Rh(HF2)F2 in P21/c | DFT-r2SCAN | calculated bandgap 1.61 eV
crystal of GaAs strained to −0.31% and doped with 1×10¹³ silicon atoms per cubic centimeter | effective-mass theory with HSE06 parameters and dopant level, in ionisation statistics | freeze-out temperature T_f 33.9 K
Th3WN6 in R-3m | DFT-r2SCAN | net spin moment 0.00 Bohr magnetons per atom
ZrCuSiAs in P4/nmm | DFT-r2SCAN | theoretical density 6.63 g cm⁻³ | energy relative to competing phases 15 meV per atom | cohesion energy 4.95 eV atom⁻¹ | density of states at the Fermi level 0.16 per eV per atom
NeAs4XeO6 in Cm | vdW-DF3-opt2 | net spin moment 0.00 Bohr magnetons per atom
La3Sn(112) in I4/mmm | DFT-PBE | electron work function 3.09 eV
Ba3PtO(121) in Pnma | r2SCAN+rVV10 | γ_surf 0.60 J m⁻²
1T-zirconium disulfide | DFT-HSE06 | calculated minimum direct energy gap 2.39 eV
LiSbTeO6 in P312 | optB86b-vdW | enthalpy of formation -1.42 eV atom⁻¹
Li2AuSn in F-43m | DFT-PBE | theoretical density 7.83 g cm⁻³ | energy relative to competing phases -59 meV per atom | cohesion energy 2.89 eV atom⁻¹ | density of states at the Fermi level 0.26 per eV per atom
ZrNBr in R-3m, (0001) surface | r2SCAN+rVV10 | γ_surf 0.13 J m⁻²
AlN: AlN with 5 N added, in charge state +2, structure fe63ff | PBEsol | energy referenced to the starting point -0.63 eV